First-principles data

Compound & System & Functional & Remark & Result \\
\hline
substitutionally Ta-doped Σ5 (310)[001] symmetric tilt GB in fcc Cu & 40-site bicrystal, 3.6 Å wide at its narrowest, GBs every 12 Å, one Ta atom per 0.20 nm² of GB, strained along the GB normal at 0 K with lateral lattice constants fixed, ε = 0 at the pristine bicrystal length, positive = tensile & PBEsol & - & σ$_n$ at ε = 18% 21.6 GPa; σ$_n$ at ε = 21% 22.7 GPa; σ$_n$ at ε = 24% 23.4 GPa \\
the Σ3 (110) twist grain boundary in bcc Mo & pulled along its normal at 0 K with the lateral lattice held, 39-site bicrystal 2.7 Å across at its narrowest with boundaries 15 Å apart, 450 eV cutoff, strain counted from the clean bicrystal's length, tension positive & RPBE & - & σ$_n$ at ε = 18% 36.5 GPa; σ$_n$ at ε = 18.75% 36.9 GPa \\
[1$\bar{1}$00] symmetric tilt grain boundary with (11$\bar{2}$1) boundary plane in hcp Ti & loading along the GB normal at 0 K, no Poisson relaxation, 36-site bicrystal cell, narrowest dimension 5.1 Å, GB separation 13 Å, cutoff 520 eV, strain from clean bicrystal length L$_0$, σ > 0 in tension & PBEsol & a lower structure of the boundary may exist; the cell's two boundaries interact; a rearranged structure's, as it has already given way in part & σ$_n$ at ε = 27% 17.5 GPa; σ$_n$ at ε = 30% 18.4 GPa; σ$_n$ at ε = 33% 18.9 GPa; σ$_n$ at ε = 33.75% 18.8 GPa \\